Calculated properties

Crystal; Space group; Theory; Remark; Result; expt.
Lu2SbSe3I3; #8; HSE06 hybrid DFT; -; computed direct band gap 2.78 eV; -
BiBaO2I; #63; HSE06 hybrid DFT; -; computed direct band gap 4.27 eV; -
SnHg2S4; #82; r²SCAN+rVV10; -; computed direct band gap 1.05 eV; -
AlZnAsTe; #31; r²SCANh; -; "computed direct band gap 2.23 eV; mass density 4.81 g cm⁻³"; -
CuHgSeI; P2/m; HSE06+D3; -; "computed direct band gap 1.76 eV; mass density 7.30 g cm⁻³; energy above the convex hull of competing phases 14 meV per atom"; -
SmFeO3; R3c; HSE06 hybrid DFT; 4f levels left out; computed direct band gap 3.88 eV; SmFeO3 (Pnma): optical gap 2.06 eV
Li2ZrBr6; Fddd; HSE06 hybrid DFT; -; computed direct band gap 3.91 eV; -
vesignieite (BaCu3V2O10H2); #12; HSE06 hybrid DFT; -; computed direct band gap 3.60 eV; -